{"compound": "hexagonal Co3LuB2", "space_group": "#191", "method": "DFT-r2SCAN", "states at the Fermi level [per eV per atom]": 0.35}
{"compound": "trigonal Ti2YBa3O9", "space_group": "#164", "method": "DFT-r2SCAN", "states at the Fermi level [per eV per atom]": 0.33}
{"compound": "tetragonal Al3AuRh2", "space_group": "#123", "method": "DFT-r2SCAN", "states at the Fermi level [per eV per atom]": 0.26}
{"compound": "cubic U3RbCs4O12", "space_group": "#229", "method": "DFT-r2SCAN", "states at the Fermi level [per eV per atom]": 0.52}
{"compound": "cubic Cd3RbCs4F12", "space_group": "#229", "method": "DFT-r2SCAN", "states at the Fermi level [per eV per atom]": 0.23}
{"compound": "trigonal SnPt3Sc2", "space_group": "#164", "method": "DFT-r2SCAN", "states at the Fermi level [per eV per atom]": 0.47}
{"compound": "Ca5In2Sb", "space_group": "I4/mcm", "method": "DFT-r2SCAN", "states at the Fermi level [per eV per atom]": 0.68}
{"compound": "rhombohedral Pt12Pd6Rh", "space_group": "#148", "method": "DFT-r2SCAN", "states at the Fermi level [per eV per atom]": 1.38}
{"compound": "hexagonal OsBaH9", "space_group": "#194", "method": "DFT-r2SCAN", "states at the Fermi level [per eV per atom]": 0.10}
{"compound": "cubic Sn2Ca6NSe", "space_group": "#225", "method": "r2SCAN+rVV10", "states at the Fermi level [per eV per atom]": 0.58}
{"compound": "tetragonal RuFeV14", "space_group": "#123", "method": "DFT-r2SCAN", "states at the Fermi level [per eV per atom]": 1.21}
{"compound": "orthorhombic Sn2Pt3Rh", "space_group": "#26", "method": "DFT-r2SCAN", "states at the Fermi level [per eV per atom]": 0.32}
{"compound": "orthorhombic ZnAu3La2", "space_group": "#69", "method": "DFT-r2SCAN", "states at the Fermi level [per eV per atom]": 0.67}
{"compound": "tetragonal Ag2ScY2", "space_group": "#127", "method": "DFT-r2SCAN", "states at the Fermi level [per eV per atom]": 0.97}
{"compound": "rhombohedral Al15Er4Gd", "space_group": "#166", "method": "DFT-r2SCAN", "states at the Fermi level [per eV per atom]": 0.27}
{"compound": "orthorhombic Mg4Sr3Si4", "space_group": "#71", "method": "DFT-r2SCAN", "states at the Fermi level [per eV per atom]": 0.084}
{"compound": "Ti3IrN", "space_group": "Cmcm", "method": "DFT-r2SCAN", "states at the Fermi level [per eV per atom]": 0.36}
{"compound": "monoclinic Mn2Tl3Br8", "space_group": "#12", "method": "r2SCAN+U+rVV10", "states at the Fermi level [per eV per atom]": 0.35}
{"compound": "orthorhombic Y2LaSi4", "space_group": "#71", "method": "DFT-r2SCAN", "states at the Fermi level [per eV per atom]": 0.35}
{"compound": "Fe3Pd12Al", "space_group": "P4/mmm", "method": "DFT-r2SCAN", "states at the Fermi level [per eV per atom]": 0.49}
{"compound": "tetragonal SnZnMg2Sr", "space_group": "#107", "method": "DFT-r2SCAN", "states at the Fermi level [per eV per atom]": 0.34}
{"compound": "cubic NbHf3N", "space_group": "#221", "method": "DFT-r2SCAN", "states at the Fermi level [per eV per atom]": 0.51}
{"compound": "trigonal Al2Cu3Pt4", "space_group": "#164", "method": "DFT-r2SCAN", "states at the Fermi level [per eV per atom]": 0.20}
{"compound": "rhombohedral Mo4W8V", "space_group": "#166", "method": "DFT-r2SCAN", "states at the Fermi level [per eV per atom]": 0.38}
{"compound": "monoclinic Zn2Pt3Hf2", "space_group": "#12", "method": "DFT-r2SCAN", "states at the Fermi level [per eV per atom]": 0.31}
{"compound": "hexagonal AgS", "space_group": "#194", "method": "DFT-r2SCAN", "states at the Fermi level [per eV per atom]": 0.31}
{"compound": "hexagonal Zn3Pt2IrY3", "space_group": "#189", "method": "DFT-r2SCAN", "states at the Fermi level [per eV per atom]": 0.55}
{"compound": "Ag2CuNpO6", "space_group": "C2/m", "method": "r2SCAN+U", "states at the Fermi level [per eV per atom]": 0.27}
{"compound": "tetragonal AlZnAgCu", "space_group": "#99", "method": "DFT-r2SCAN", "states at the Fermi level [per eV per atom]": 0.19}
{"compound": "orthorhombic Ce (cerium)", "space_group": "#63", "method": "DFT-r2SCAN", "states at the Fermi level [per eV per atom]": 2.09}
{"compound": "SrSc4Mg5", "space_group": "P4/mmm", "method": "DFT-r2SCAN", "states at the Fermi level [per eV per atom]": 0.88}
{"compound": "hexagonal Sn2PtLa6", "space_group": "#189", "method": "DFT-r2SCAN", "states at the Fermi level [per eV per atom]": 0.90}